* Ge2TeI2 in R-3m, (01-18) surface: r2SCAN surface energy 0.1 J/m²
* Ti3O3N2 in Cmcm: Boltzmann equation in r²SCAN share of the lattice thermal conductivity that is tunnelling between modes at 300 K by the Boltzmann equation in r2SCAN 6.63 %, ratio of the best direction's lattice thermal conductivity to the worst's at 300 K by the Boltzmann equation in r2SCAN 1.22, lattice thermal conductivity in its worst direction at 300 K by the Boltzmann equation in r2SCAN 8.84 W/(m K), mean width of the phonons, as a share of their frequency, at 300 K by the Boltzmann equation in r2SCAN 2.82 %, mean lattice thermal conductivity at 300 K by the Boltzmann equation in r2SCAN 10.05 W/(m K)